DFT results

crystal  case  functional  Hirshfeld partial charge on rhodium [e]  Hirshfeld atomic spin population of rhodium
gaseous Rh(NH3)⁻  triplet, in loosely held pieces, anion of: amminerhodium  ωB97X-D3(BJ)  -0.86  2.00